DFT-r2SCAN predicts that a Zn atom (neighbours O at 1.87, 1.89 and 1.90 Å; nearest metal Zn at 3.00 Å; 2.59 Å from the defect) at an O vacancy (charge +2; the missing O was bonded to 2 In, 1 Ga and 1 Zn; nearest metals In at 2.4 Å, In at 2.5 Å, Zn at 2.6 Å, Ga at 2.8 Å and Zn at 2.9 Å) in a-InGaZnO (In:Ga:Zn = 2:1:3) (remark: such values missed their lab check; a learned potential made the glass) has a ⁶⁷Zn quadrupole coupling C_Q (eQV_zz/h) of 55.6 MHz and an EFG asymmetry parameter η of 0.24. r²SCAN+rVV10 predicts that the Al(100) surface carrying 25.1 adsorbed fluorine atoms per nm², with no termination before adsorption (1.27 nm² supercell) (remark: a rebuilt layer, which a real surface needn't reach; from a provisional projection) has an ICOHP(F-Al), mean for added F bonded to 2 Al of -4.95 eV and an ICOBI-derived mean bond order of F–Al bonds formed by added F having 2 Al in the first coordination shell of 0.37. DFT-HSE06 predicts that the H<sub>i</sub> defect in rutile (TiO<sub>2</sub>) (charge 0, spin 1/2, about C1 symmetry, nucleus: Ti with 6 O at 1.88 to 2.02 Å, 2.83 Å from the atom with the most spin) (remark: not checked against measurements) has a ⁴⁷Ti QCC of 21.4 MHz and an EFG asymmetry parameter η of 0.06. DFT-r2SCAN predicts that Al replacing Ni at the coincidence interface between NiAl(110) and Ru(0001) (0.93 nm² per antisite atom, 8:15 coincidence of surface unit cells, 30° in-plane rotation, strain in Ru of -0.2% and -2.2%) (remark: this method missed its lab check; an idealized interface, with no sites tried inside the Ru; the conductor would break within itself first) has a change in work of separation per antisite atom from the Rice–Wang model, antisite on the NiAl fracture surface, negative for embrittlement of 0.24 eV and a change in the work of separation per unit area for an antisite atom on the NiAl fracture surface of 0.04 J m⁻². HSE06 on r²SCAN geometries gives the metal atom (of those within 4 Å) whose 1s level changes most at an O vacancy (charge +2) in InGaZnO<sub>4</sub> (amorphous) (remark: such values missed their lab check, which had only other elements; a learned potential made the glass; some sites include a lasting rearrangement of the glass) an average magnitude of C_Q = e²qQ/h for ¹¹⁵In over 21 sites where the species is In of 279 MHz, a lowest absolute value of C_Q(¹¹⁵In) across 21 sites occupied by indium of 146 MHz, a max. absolute ¹¹⁵In QCC (C_Q, 21 In sites) of 420 MHz, a variability (1 SD) in the magnitude of the ¹¹⁵In QCC (C_Q) across 21 In-occupied sites of 90 MHz, an absolute value of C_Q(¹¹⁵In), averaged over the 8 sites with 4-fold oxygen coordination of 325 MHz and an absolute value of C_Q(¹¹⁵In), averaged over the 13 sites with 5-fold oxygen coordination of 251 MHz. PBEsol on r²SCAN+rVV10 geometries predicts that the 2-cation-layer rutile (P42/mnm) GeO<sub>2</sub>(101) slab in vacuum (clean surface) (remark: not checked against measurements; the film left that phase as it relaxed, and what it became depends on the search) has a surface excess energy per unit area relative to the parent crystal, averaged over both sides of 1.046 J m⁻², an energy relative to bulk rutile (P42/mnm) of 756.4 meV per cation and a magnitude of the vacuum-level offset between the two faces of 0.00 eV. ωB97X-D3(BJ) gives gaseous Rh(MeCp)(C4H6)⁺ (doublet, cation of: (butadiene)(methylcyclopentadienyl)rhodium) a Rh Hirshfeld charge of 0.44 e, a methylcyclopentadienyl ligand charge (Hirshfeld) of 0.30 e, a Hirshfeld charge on the butadiene ligand of 0.26 e, a Rh Hirshfeld spin population of 0.48, an integrated Hirshfeld spin density on the methylcyclopentadienyl ligand of 0.28 and a Hirshfeld spin population on the butadiene ligand of 0.24. r²SCAN with HSE06 band edges predicts that the W<sub>i</sub> defect in Al<sub>7</sub>GaN<sub>8</sub> [No. 8] (chemically ordered alloy) (remark: a lower state may be missing) has a zero-phonon line for hole capture in charge state +1 of 2.87 eV, an E<sub>rel</sub> (h⁺ capture at q = +1) of 0.83 eV and a free-to-bound emission linewidth at 300 K (hole capture in charge state +1) of 0.61 eV. TASK on r²SCAN geometries gives ZnO:Si (P6₃mc) with [Si] = 8.8×10²⁰ cm⁻³ (2.08% of Zn sites) (neutral dopants in a periodic supercell, undoped r2SCAN lattice parameters, without SOC) (remark: the same calculation in HSE06 missed its lab check) a computed E<sub>g</sub>(charged) − E<sub>g</sub>(neutral) for the undoped host with as many extra electrons in jellium of -0.093 eV, an absorption-edge blueshift for the pristine host with as many added electrons and a uniform compensating background of 1.509 eV, an electron optical mass in the jellium-doped pure host at equal carrier density of 0.503 m_e and an unscreened plasma frequency of the undoped host with the same number of electrons in a jellium background of 2.20 eV. r²SCAN + Boltzmann transport with a constant mean free path gives RhSi [No. 14] (relaxed using the r2SCAN functional, a the shortest axis and c the longest) (remark: this method missed its lab check; the bands' parts of the mean Hall coefficient nearly cancel, so unequal scattering could change even its sign) a low-field ordinary Hall constant at 295 K, averaged over field directions (positive if hole-like) of 9.20 ×10⁻¹⁰ m³/C. scalar-relativistic r²SCAN gives an isolated pair of neutral Cl and Y atoms (lowest electronic state found, the interaction energy over the bare nuclei's repulsion) (remark: not checked against measurements) a Coulomb screening factor for atoms 1.8 Å apart of 1.99e-05, a Coulomb screening factor for atoms 2 Å apart of -0.000723 and a Coulomb screening factor for atoms 2.2 Å apart of -0.00111. DFT-HSE06 gives the Ca<sub>In</sub> defect in zinc-blende InAs (q = -1) a Ca self-force constant (same in all directions) of 6.5 eV/Å². DFT-HSE06 gives the Sc<sub>C</sub> defect in cubic diamond (C) (q = -1) (remark: from a small supercell, whose images affect the defect strongly) a Sc self-force constant (same in all directions) of 32.7 eV/Å². r²SCAN+rVV10 gives an unsupported (101) nanosheet comprising 8 cationic layers of orthorhombic Pca21-HfO<sub>2</sub> (polar axis [001], F-substituted surfaces, 2 O per 36 Å² on each face exchanged for 2 F apiece) (remark: not checked against measurements; it may have no barrier to the lower form; only metastable) a vacuum level difference between the polar faces (positive minus negative) of -1.64 eV and a shift in bulk-based ionization potential from the bare-slab value (averaged over both surfaces) of 2.42 eV. ωB97M-V/SMD//B3LYP-D4 predicts that aqueous Si–O scission in a Si(OH)<sub>3</sub>-OSiH<sub>3</sub> cluster used to model SiO<sub>2</sub> (H2O as the attacking species, H<sub>2</sub>PO<sub>4</sub>⁻ as the assisting anion) (3 additional explicit H₂O, etchant at 1 mol L⁻¹, associative reaction path) (remark: this method missed its lab check) has a Gibbs energy change ΔG for forming the prereaction complex from the separated reactants at 25 °C of 11.6 kJ/mol, an activation free energy from the separated reactants to the first transition state (Si–O bond formation) at 25 °C of 49.4 kJ/mol, a G<sub>rel</sub> of the 1st intermediate (adduct, T = 25 °C, referenced to separated reactants) of 42.7 kJ/mol, a G<sub>rel</sub> of the 2nd TS (H transfer, 25 °C, reference: reactants at infinite separation) of 52.8 kJ/mol, a G(INT2, adduct) − G(separated reactants) at 25 °C of 52.1 kJ/mol and a Gibbs free energy change from the isolated reactants to the third transition state (coupled Si-O cleavage and H transfer) at 25 °C of 57.1 kJ/mol. optB88-vdW//rev-vdW-DF2 predicts that the splitting of adsorbed Al(N(CH<sub>3</sub>)<sub>2</sub>)3Cl into surface-bound Al(N(CH<sub>3</sub>)<sub>2</sub>)3 and one chlorine adatom on the aluminum-terminated (110) face of Al<sub>3</sub>Ti (remark: the same calculation in rev-vdW-DF2 missed its lab check) has an energy barrier for the surface reaction from the adsorbed initial state of 0.85 eV. rev-vdW-DF2//r²SCAN+rVV10 gives the removal of one surface atom as InCl3(g) on initially bare InP(110), after adsorbing 4.1 HCl per nm² (1.47 nm² cell) (remark: not checked against measurements; an upper bound) an energy of removal at the most favourable site found, using surface ligands where any are needed of 3.78 eV. RPBE//r²SCAN+rVV10 gives the reaction Hf(MeCp)2Me2 → Hf(MeCp)2Me* + Me* (Hf(MeCp)2Me2 = dimethylbis(methylcyclopentadienyl)hafnium) on bare Pt(111) (1.07 nm² cell) (remark: r2SCAN+rVV10 missed its lab check on barriers; its electronic state is in doubt) a transition-state energy relative to the separated reactants of 1.50 eV. PBEsol ΔSCF on r²SCAN+rVV10 geometries predicts that an O atom (in C6H15HfO3; bonded to H and Hf; accepting an H bond from O) of the adsorbed product of the step O-Hf(OiPr)3* + H2O → O-Hf(OH)(OiPr)2* + iPrOH (earlier: Hf(OiPr)4 monomer binds at O-H and loses OiPr as iPrOH) on low-cristobalite SiO<sub>2</sub> (101) facet terminated by single silanols at 4.9/nm² (areal coverage of 0.61 per square nanometer) (remark: its lab check passed, but had no case like this; the product may have lower forms) has a binding energy E<sub>b</sub> of the oxygen 1s level with respect to the vacuum level of the surface without adsorbates (calibrated to one measured line) of 537.64 eV and an oxygen 1s core-electron binding energy shift (ΔCEBE) from the same level in the substrate of -0.31 eV. r²SCAN+rVV10 gives a freestanding (112)-oriented tetragonal Hf<sub>0.5</sub>Zr<sub>0.5</sub>O<sub>2</sub> (P42/nmc) thin film with a thickness of 8 cation layers (hkl for a 3.6 × 3.6 × 5.2 Å cell, Hf/Zr planes alternating, 3 × (O → 2 F) per face per 37 Å²) (remark: not checked against measurements; the film left that phase as it relaxed, and what it became depends on the search) a surface excess stress per side of the slab, parallel to the 5.06 Å cell axis (negative if compressive) of 0.29 N/m, a surface excess stress per side of the slab, at right angles to the 5.06 Å cell axis (negative if compressive) of -1.86 N/m and a magnitude of the excess shear stress per face along the 5.06 Å cell edge of 0.02 N/m. B2GP-PLYP-D3(BJ)//ωB97X-D3(BJ) gives the SOF<sub>2</sub>⁻ + O dissociation channel of electron attachment to an isolated SO<sub>2</sub>F<sub>2</sub> molecule (remark: not checked against measurements) a 0 K thermochemical threshold energy of 2.87 eV. a mean-field microkinetic model on rev-vdW-DF2 (worse than guessing on published processes) predicts that thermal ALD of Ru on Ru(0001) from Ru(C6H6)(tmm), then O2, then CH3OH (doses: 10 Pa for 2 s then 100 Pa for 10 s then 100 Pa for 10 s, with 5 s purges, tmm: trimethylenemethane) (remark: this model missed its lab check; the model has no sink for the precursor's carbon, so any that stays limits growth; self-limited growth) has a net GPC (Ru, 200 °C) of 2.2 atoms/nm², a net GPC (Ru, 300 °C) of 3.7 atoms/nm² and a net GPC (Ru, 400 °C) of 1.9 atoms/nm². harmonic transition-state theory on RPBE//rev-vdW-DF2 gives SiO* → O* + Si* on Si-terminated IrSi(011) (b < a < c setting) a decadic logarithm of the forward rate coefficient in s⁻¹ at 200 °C of -5.2, a decadic logarithm of the forward rate coefficient in s⁻¹ at 300 °C of -2.1, a decadic logarithm of the forward rate coefficient in s⁻¹ at 400 °C of 0.1, a common logarithm of the rate constant of the back reaction in s⁻¹ per site, at 300 °C and unit coverages of 8.5 and a log10 of the reactive sticking coefficient at 300 °C of 0.0. RPBE//rev-vdW-DF2 predicts that PO(ads) on Si-terminated TiSi<sub>2</sub>(111), C54 phase (remark: the same calculation in rev-vdW-DF2 missed its lab check) has a ΔE<sub>f</sub> (vs. H<sub>2</sub>O(g), PH<sub>3</sub>(g), H<sub>2</sub>(g)) of -0.27 eV.